Simulation summary

* reaction Cu(CH3N(CH3)CH2C(CH3)O)(dmap)* → Cu(dmap)* + CH3N(CH3)CH2C(CH3)O* on Al-terminated θ-CuAl2(001), dmap: 1-dimethylamino-2-propoxide: rev-vdW-DF2 (remark: an earlier saddle may be higher) copper-carbon distance in the activated complex (bond being broken) 2.85 Å, imaginary frequency of the transition state (magnitude, rigid slab) 42 cm^-1, Bader charge on the adsorbate in the transition state (net) -2.89 e, E_ZPE(TS) − E_ZPE(IS) -0.01 eV